Simulation summary

| Formula | System | Method | Remark | Result |
|---|---|---|---|---|
| the reaction CH3CH* → CH2CH* + H* on Al-terminated Ni2Al3(10-11) | - | rev-vdW-DF2 | not checked against measurements | reaction energy for separately adsorbed reactants and products 0.18 eV |
| third intermediate in the aqueous cleavage of the Si-O bond of Si(OH)3-OB(OH)2 (a cluster model of borosilicate glass) by HF with H3PO4 | 3 further explicit waters, etchant at 1 mol/L, its parts already together, associative path; at this point: adduct | ωB97M-V/SMD//B3LYP-D4 | - | Wiberg bond index (WBI) for the Si-O bond to the departing group 0.29; net atomic charge of the silicon centre from intrinsic atomic orbitals 1.95 e; IAO-derived partial atomic charge on the O being displaced -0.71 e; Wiberg bond order of the new Si–F bond 0.56 |